First-principles data

Within HISS, a P_O center (3-fold site) in β-HfMo₂O₈ (1 in every 32 substituted) is found to have a computed maximum gap around the Fermi energy of 2.450 eV, a computed energy of the lowest unoccupied state relative to the highest occupied state of 2.450 eV, a total magnetic moment per cell of 1 Bohr magnetons and a maximum site-projected spin moment of 0.480 Bohr magnetons.
Ti substituting for Cr in CrN in I4/mmm (1 in 16) was studied in TASK (remark: doubtful: the moment doesn't fit the electron count, so bands are partly filled on this k-mesh), where its total magnetic moment per cell equals 3.166 Bohr magnetons and its maximum site-projected spin moment equals 2.963 Bohr magnetons.
Within HSE06, Ti substituting for Zr (14-fold site) in MgZr6N in P-1 (1 in 18) is found to have a density of states within about 0.4 eV of the Fermi energy of 0.631 states/eV per atom.
Within MS-B86bl, an In_Al center in rhombohedral Ca₂Rh₃Al in R3̄m (1 in every 4 substituted) (remark: doubtful: it includes the strain energy of another functional's geometry) is found to have a substitution energy of 0.75 eV.